Computed values

[DFT-LDA] MoWS2Te2 in R3m, rhombohedral (remark: doubtful: it includes the strain energy of another functional's geometry): formation energy from the elements = -0.6 eV/atom
[DFT (PBEsol)] Cu9Pd2Pt in I4/mmm, tetragonal, I4/mmm order with 56% unlike pairs: formation energy from the elements = -0.1 eV/atom